Formula; Space group; experimental value; Functional; Result
cubic ytterbium(II) fluoride; -; density 7.985 g/cm³ (cubic); DFT (PBE); "density 7.79 g/cm³; cohesive energy 5.00 eV/atom; states at Fermi level 0.65 per eV per atom"
Na2AuSb; No. 63; -; r2SCAN+rVV10; "density 6.03 g/cm³; energy above competing phases -45 meV/atom; cohesive energy 2.73 eV/atom"